{"compound": "ZrPtS4", "space_group": "P2/m", "system": "+0.5% axial strain in the [001] direction", "method": "r²SCAN+D3(BJ)", "calculated smallest direct gap [eV]": 1.129}